First-principles data

Compound, System, Theory, Remark, "R(As-As) in the transition-state geometry, new bond [Å]", d(C–As) at the TS (bond formed) [Å], "R(As-C) in the transition-state geometry, bond broken [Å]", Lower bound on the imaginary frequency of the transition state [1/cm]
bare GaAs (001) slab with a c(4×4)β surface reconstruction, "reaction As(CH3)3(g) → As(CH3)2* + CH3* (dissociative adsorption) at the two atoms of one dimer (bare As and bare As), at the center dimer of a dimer block, 1.28 nm² supercell", r²SCAN+rVV10, the saddle covers only part of the step; the saddle may be that of another motion, 3.40, 3.15, 3.53, 69